DFT results

LAK on r2SCAN geometries predicts that an In atom (neighbours O at 2.12, 2.16, 2.20 and 2.27 Å; nearest metal Ga at 3.18 Å; 2.02 Å from the defect) with the most spin in its sphere at an O vacancy (charge +1; the missing O was bonded to 2 In and 1 Ga; nearest metals In at 2.0 Å, In at 2.1 Å, Ga at 2.8 Å, Zn at 3.7 Å and Ga at 3.8 Å) in amorphous indium gallium zinc oxide with an atomic ratio of In:Ga:Zn = 2:1:1 (remark: a learned potential made the glass; this form is never the stable one in HSE06) has a net s spin on the atom (in its PAW sphere) of 0.140 electrons, a net p spin on the atom (in its PAW sphere) of 0.095 electrons and a net d spin on the atom (in its PAW sphere) of -0.003 electrons.
transition-state theory on optB88-vdW//r2SCAN+rVV10 predicts that the reaction N-H* + Hf(OtBu)4 → N-Hf(OtBu)3* + tBuOH (Hf(OtBu)4 = tetrakis(tert-butoxo)hafnium) at a full inhibitor layer of acetic acid (bound by AcOH + NH2* → C2H3O2* + NH3; 4.3 per nm²) on amorphous Si3N4 with surface densities of 4.3 NH2 and 4.3 NH per nm² (1.16 nm² cell, gas at 10 Pa) (remark: not checked against measurements; crowded by its periodic images; from a constrained structure, not a true saddle; its edge-sharing tetrahedra may be unusually reactive; one patch of a glass that a learned potential made; the slab has a lower form; with estimated vibrations) has a log10 of the net rate per site in s⁻¹, ignoring competing reactions (150 °C) of -21.9, a log10 of the net rate per site in s⁻¹, ignoring competing reactions (250 °C) of -19.1 and a log10 of the net rate per site in s⁻¹, ignoring competing reactions (350 °C) of -17.1.
LC-ωPBE-D3(BJ)/SMD//B3LYP-D4 gives the aqueous cleavage of the Si-O bond of SiF3-OB(OH)3⁻ (a cluster model of borosilicate glass) by F⁻ (3 further explicit waters, etchant at 1 mol/L, associative path) (remark: this method missed its lab check; the change with temperature is unreliable; continuum solvation is poor at so high a charge) a log10 of the Eyring rate per bond in s⁻¹ (80 °C, 1 mol/L of etchant) of 3.5.
scalar-relativistic r2SCAN gives a free pair of neutral rubidium and silver atoms (lowest electronic state found, the interaction energy over the bare nuclei's repulsion) (remark: not checked against measurements) a screening function (1.3 Å apart) of 0.00278, a screening function (1.4 Å apart) of 0.00197, a screening function (1.5 Å apart) of 0.00140, a screening function (1.6 Å apart) of 0.000982, a screening function (1.8 Å apart) of 0.000466 and a screening function (2 Å apart) of 0.000191.
r2SCAN with HSE06 band edges predicts that a Na(i) center in 4H-silicon carbide (space group P63mc) (in the growth that favours it most, with chemical potentials relative to the elements of 0 eV for Na) (remark: a lower state may be missing; not checked against measurements) has a formation energy with Fermi level at valence band top (charge +1) of 3.91 eV and a formation energy with Fermi level in mid gap of 5.48 eV.
ωB97M-V//ωB97X-D3(BJ) predicts that gaseous TaOF3 (name: trifluorooxotantalum) has a O 2p share of the orbital emptied by vertical ionization of 75 %, a Ta 5d share of the orbital emptied by vertical ionization of 13 %, a F 2p share of the orbital emptied by vertical ionization of 10 % and a root-mean-square radius of the orbital emptied by vertical ionization of 1.2 Å.
BEEF-vdW on rescaled rev-vdW-DF2 geometries gives stepped Rh(211) with one Rh atom at a depth of 4.5 Å replaced by Zn (remark: the same calculation in rev-vdW-DF2 missed its lab check on pure metals) a substitution energy (Zn taken from solid Zn, Rh returned to solid Rh) of -0.40 eV.
r2SCAN with HSE06 band edges predicts that Ca on Mg's site in MgO (space group Fm-3m) (in the growth that favours it most, with chemical potentials relative to the elements of -0.47 eV for Ca and 0 eV for Mg) (remark: not checked against measurements) has a formation energy with Fermi level at valence band top (charge 0) of 1.09 eV and a formation energy with Fermi level in mid gap of 1.09 eV.
optB88-vdW//rev-vdW-DF2 predicts that an adlayer of atomic Al on Ir(211) (1.09 nm² cell) (remark: not checked against measurements) has a mean formation energy per adsorbate (0.9 per nm², against Al(s)) of -2.31 eV, a mean formation energy per adsorbate (3.7 per nm², against Al(s)) of -2.22 eV, a mean formation energy per adsorbate (5.5 per nm², against Al(s)) of -2.06 eV, a mean formation energy per adsorbate (7.3 per nm², against Al(s)) of -1.90 eV, a mean formation energy per adsorbate (11.0 per nm², against Al(s)) of -1.72 eV and a mean formation energy per adsorbate (14.6 per nm², against Al(s)) of -1.26 eV.
r²SCAN gives an O atom (bonded to 4 Zn; 2.27 Å from the defect) at interstitial H (charge -1; as a hydroxyl; nearest metals Ga at 2.3 Å, Zn at 2.4 Å, Zn at 2.5 Å, Zn at 2.6 Å and Zn at 2.6 Å) in amorphous indium gallium zinc oxide with an atomic ratio of In:Ga:Zn = 1:3:6 (remark: such values missed their lab check; a learned potential made the glass; metals trap two of the electrons, and in HSE06 such forms are almost never as stable as charge +1; includes a lasting rearrangement of the glass) a quadrupole coupling C_Q of ¹⁷O of 1.78 MHz and a field-gradient asymmetry η of 0.15.
RPBE//r2SCAN+rVV10 gives the reaction O-AlMe(OiPr)* → O-AlMe(OH)* + MeCH=CH2 (alkene elimination; following O-H* + AlMe2(OiPr) → O-AlMe(OiPr)* + CH4; the grafted Al is bonded to one O and one OH of the surface) on hydroxylated α-Al2O3(0001), with 15.3 bridging OH per nm² (1.37 nm² cell) (remark: not checked against measurements) a reaction energy (to the separated products) of 0.22 eV, a reaction energy (to the adsorbed products, before desorption) of 0.39 eV and a desorption energy of the gaseous product of -0.17 eV.
r²SCAN gives a Zn atom (bonded to 4 O; 4.00 Å from the defect) at an O vacancy (charge +2; the missing O was bonded to 3 In and 1 Zn; nearest metals In at 2.3 Å, Zn at 2.5 Å, In at 2.7 Å, In at 3.2 Å and In at 3.3 Å) in amorphous InZnO_x (In/Zn = 1/2) (remark: not checked against measurements; a learned potential made the glass; without the cell's charged background, about 0.2 eV higher per unit of positive charge; with the core hole its sign may differ) an initial-state Zn 1s binding-energy shift (relative to its element's mean in the defect-free film) of -0.03 eV and an initial-state Zn 1s binding-energy shift (relative to the same atom without the defect) of 0.11 eV.
r2SCAN-D4//ωB97X-D3(BJ) predicts that the bimolecular gas-phase addition step H2 + MoOF4 → MoH(OH)F4 (remark: not checked against measurements) has a reaction enthalpy at 298 K of 127.4 kJ/mol.
r2SCAN+rVV10 predicts that the reaction O-W(NtBu)2(NMe2)* + H2O → O-W(NtBu)2(OH)* + HNMe2 (co-reactant's ligand exchange; following O-H* + W(NtBu)2(NMe2)2 → O-W(NtBu)2(NMe2)* + HNMe2; the grafted W is bonded to one O and one OH of the surface) on amorphous InGaZnO4 with 6.9 OH/nm² (1.16 nm² cell) (remark: one patch of a glass that a learned potential made) has a length of the new W-O bond in the product of 1.99 Å.
optB88-vdW//r2SCAN+rVV10 gives the reaction HfCl4 → HfCl3* + Cl* at a full inhibitor layer of acetylacetone (enol) (bound by Hacac + OH* → C5H7O2* + H2O; 2.5 per nm²) on native-oxide model for ruthenium consisting of a disordered RuO2 layer on Ru(0001) with 3.8 OH per square nanometre (1.57 nm² cell) (remark: not checked against measurements; its electronic state is in doubt; one patch of a glass that a learned potential made) a transition-state energy (relative to the separated reactants) of -0.80 eV, an activation barrier (from the adsorbed state) of 0.96 eV, a shift of the transition-state energy by the inhibitor (inhibited less uninhibited surface, each at its best site) of 1.06 eV and a reaction energy (from the separated reactants to the adsorbed products) of -1.65 eV.
harmonic transition-state theory on r2SCAN+rVV10//rev-vdW-DF2 gives the surface reaction CH3C(C)C(CH3)CO_ads → CH2C(C)C(CH3)CO_ads + H_ads on single-crystal Ru(10-15) (remark: the same calculation in rev-vdW-DF2 missed its lab check on barriers) a log10 of the forward rate constant in s⁻¹ (200 °C) of 12.8, a log10 of the forward rate constant in s⁻¹ (300 °C) of 12.8, a log10 of the forward rate constant in s⁻¹ (400 °C) of 12.7 and a log10 of the backward rate constant in s⁻¹ (300 °C, per site at unit coverages) of 6.4.
RPA@PBEsol//r2SCAN+rVV10 predicts that SiH3(NMe2) adsorbed on amorphous HfO2 with 6.7 OH per nm² (coverage 0.84 per nm², intact) (remark: not checked against measurements; one small patch, and a learned potential made the glass) has an adsorption energy (negative if bound) of -0.83 eV.
HSE06 on r2SCAN+rVV10 geometries gives La-substituted polar orthorhombic Hf0.5Zr0.5O2 with La on 6.25% of cation sites and 1.56% of the O sites vacant to compensate it (clamped to the polar phase's (111) plane at -1% biaxial strain, in its own lowest orientation, one quasi-random Hf15Zr15La2O63 cell) (remark: not checked against measurements) a highest filled level relative to the polar Pca21 film's (aligned at the anions) of 0.00 eV and a lowest empty level relative to the polar Pca21 film's (aligned at the anions) of 0.00 eV.
CCSD(T)//PBE0-D3(BJ) predicts that the gas-phase reaction Mg(nPr)2 → Mg(nPr) + nPr (remark: not checked against measurements) has a bond dissociation enthalpy at 298 K of 243.0 kJ/mol.
r2SCAN+rVV10 predicts that wurtzite AlN alloyed with B at 25% of the cation sites (stress-free, one quasi-random Al36B12N48 cell, single domain) (remark: this method missed its lab check) has a piezoelectric constant d33 of 3.7 pm/V, a piezoelectric constant d31 of -1.9 pm/V, a piezoelectric constant d15 of -1.0 pm/V and a piezoelectric constant d33,f of a clamped film (along c) of 2.58 pm/V.
r²SCAN gives an O atom (bonded to 3 Ga; 3.59 Å from the defect) at an O vacancy holding two H (charge +2; as one H on metal and a hydroxyl; the missing O was bonded to 3 Ga; nearest metals Ga at 1.8 Å, Ga at 1.9 Å, Ga at 2.2 Å, Ga at 2.8 Å and Ga at 2.9 Å) in amorphous Ga2O3 (remark: not checked against measurements; a learned potential made the glass; without the cell's charged background, about 0.2 eV higher per unit of positive charge; with the core hole its sign may differ) an initial-state O 1s binding-energy shift (relative to its element's mean in the defect-free film) of 0.13 eV and an initial-state O 1s binding-energy shift (relative to the same atom without the defect) of 0.18 eV.
ωB97M-V//ωB97X-D3(BJ) predicts that the gas-phase ion-pair formation e⁻ + In(SiMe3)Cl2 → InCl2⁻ + SiMe3⁺ + e⁻ (remark: not checked against measurements) has a thermochemical threshold energy at 0 K of 5.66 eV.
r²SCAN gives an N dangling bond (backed by three Ga) with added H near the interface of SiO2 on the polar faces of GaN (1.0 Å into the GaN from interface 2, the N face, (000-1), of GaN against SiO2) (remark: one site in one model; a lower structure may be missing; not checked against measurements) a passivation reaction energy (negative if exothermic) exchanging atoms with H2 molecules (Fermi level at mid-gap of GaN) of -2.50 eV.
r2SCAN+rVV10 predicts that the reaction Hf* + 4 F* → Hf vacancy + HfF4(g) at a top Hf atom (originally bonded to 6 F) on amorphous HfOF2 (1.39 nm² cell) (remark: not checked against measurements; one site of one small amorphous model) has a desorption energy of the etch product of 2.95 eV.
r2SCAN + Boltzmann transport with electron-phonon scattering predicts that Ru2Al3 (space group I4/mmm) (remark: this method missed its lab check) has a phonon-limited resistivity at 295 K (along a) of 6.26 μΩ cm, a phonon-limited resistivity at 295 K (along c) of 21.0 μΩ cm, a phonon-limited resistivity at 295 K (from the conductivity's mean over directions) of 8.17 μΩ cm and an electron mean free path at 295 K, as ρλ over the phonon-limited resistivity of 19.7 nm.
HSE06 on r2SCAN geometries predicts that an O atom (neighbours Ga at 1.87 Å (which has 4 O), Ga at 1.88 Å (4 O), Zn at 2.01 Å (5 O); H at 2.16 Å; 2.16 Å from the defect) at interstitial H (charge 0; as H on metal; nearest metals Zn at 1.9 Å, Ga at 1.9 Å, Ga at 2.2 Å, Ga at 2.9 Å and Zn at 2.9 Å) in amorphous GaZnO_x (Ga/Zn = 5/1) (remark: a learned potential made the glass; this form is never the stable one in HSE06) has a net s spin on the atom (in its PAW sphere) of 0.003 electrons and a net p spin on the atom (in its PAW sphere) of 0.079 electrons.
r2SCAN+rVV10 predicts that tetrakis(dimethylamido)zirconium adsorbed on pristine W(110) (1.13 nm² cell) has a change in the cell's dipole moment on adsorption (positive if its positive end points outward) of 1.15 e Å, a change in work function on adsorption of -1.85 eV, a zero-point correction to the adsorption energy of 0.05 eV and a harmonic entropy of adsorption (250 °C, 1 bar) of -311 J/(mol K).
r2SCAN-D4//ωB97X-D3(BJ) gives the gas-phase dissociative ionization e⁻ + SnOI2 → SnI2⁺ (rearranged) + O + 2 e⁻ (remark: not checked against measurements) a thermochemical threshold energy at 0 K of 11.37 eV.
TASK predicts that an O vacancy near the interface of amorphous ZrO2 on amorphous Al2O3 (1.1 Å into the amorphous Al2O3 from interface 2, at a site bonded to 2 Al + 1 Zr) (remark: one site in one model; a metastable level in HSE06; a lower structure may be missing; the same calculation in HSE06 missed its lab check) has a transition level above valence band of amorphous ZrO2 (+2/+1) of 3.84 eV.
GGA-PBEsol gives RP-phase Ca4Sn3O10 (stress-free, space group P21/c, the ideal Ruddlesden-Popper cell's axes a ≤ b, single domain at 0 K and fixed strain) (remark: not checked against measurements; the Ruddlesden-Popper cell can't hold tilts that may lower it) a permittivity between fields of ±1 MV/cm (along c) of 16.6, a polarization induced by 1 MV/cm (along c) of 1.38 μC/cm² and an energy density stored at 1 MV/cm (along c) of 0.69 J/cm³.
r²SCAN gives the (20-25) twin in WC-type MoP (remark: a lower structure may exist; may depend on the cell's size) a radius of the largest interstitial hole, to the nearest nucleus of 2.24 Å.
ωB97M-V//ωB97X-D3(BJ) gives the gas-phase formation of Ta(CH3O)Cl4 and HCl from TaCl5 and CH3OH by protonolysis a Eckart tunneling factor at the highest transition state (100 °C) of 1, a Eckart tunneling factor at the highest transition state (200 °C) of 1, a Eckart tunneling factor at the highest transition state (300 °C) of 1 and a Eckart tunneling factor at the highest transition state (400 °C) of 1.